DFT results

Formula  Symmetry  Case  Theory  Remark  Result
H2Mg2SiO5  Imm2, No. 44  -  r²SCAN  -  hole effective mass (harmonic mean over directions) 6.673 mₑ
W4S3Se5  Cm, No. 8  (100) in-plane biaxial strain of +1.5%, no out-of-plane cell relaxation  GFN1-xTB (tight binding)  -  hole effective mass (harmonic mean over directions) 0.678 mₑ; strain energy per atom 5.389 meV atom⁻¹; average in-plane normal stress (+ tensile, − compressive) 3.088 GPa
lanthanum yttrium oxide La4Y2O9  C2/m, No. 12  under biaxial strain of +1% in the (001) plane  GGA-PBE  doubtful  hole effective mass (harmonic mean over directions) 1.476 mₑ
NaCa2LaTi4O12  P-42m  -  r²SCAN  -  hole effective mass (harmonic mean over directions) 1.770 mₑ
indium aluminum phosphide InAlP2  R3m, No. 160  (0001) in-plane biaxial strain of +2%, no out-of-plane cell relaxation  vdW-DF-cx  -  hole effective mass (harmonic mean over directions) 0.277 mₑ
GeSiO4  P-6m2, No. 187  -  GGA-PBE  doubtful  hole effective mass (harmonic mean over directions) 1.858 mₑ
lithium tantalum oxide Li7TaO6  R3, No. 146  -  AM05  -  hole effective mass (harmonic mean over directions) 1.166 mₑ
B4N3As  P-6m2  on the lattice of B4N3P  DFT-LDA  -  hole effective mass (harmonic mean over directions) 0.095 mₑ
barium strontium zirconium oxide BaSrZr2O6  P4/mmm, No. 123  -  r2SCAN+rVV10  doubtful  hole effective mass (harmonic mean over directions) 1.226 mₑ
barium calcium hafnium oxide Ba2CaHf3O9  Amm2, No. 38  -  GGA-PBE  doubtful  hole effective mass (harmonic mean over directions) 1.296 mₑ
ZrTiS3Se  P3m1, No. 156  -  r2SCAN+rVV10  doubtful: the gap is so narrow that the bands may be inverted  hole effective mass (harmonic mean over directions) 0.174 mₑ
SnSi7C8  P3m1, No. 156  under +2.25% shear between [11-20] and [0001]  DFT-LDA  -  hole effective mass (harmonic mean over directions) 0.680 mₑ
Mg4TeO7  F-43m, No. 216  (001) in-plane biaxial strain of -3.6%, no out-of-plane cell relaxation  GGA-PBEsol  doubtful  hole effective mass (harmonic mean over directions) 1.912 mₑ
Mo4Se7Te  Pm, No. 6  (001) in-plane biaxial strain of +4.5%, no out-of-plane cell relaxation  DFT-LDA  -  hole effective mass (harmonic mean over directions) 0.794 mₑ
huntite-type LaSc3B4O12  -  -  GGA-PBEsol  -  hole effective mass (harmonic mean over directions) 1.577 mₑ
hexagonal LaCl3  -  -  GGA-PBE  doubtful  hole effective mass (harmonic mean over directions) 1.742 mₑ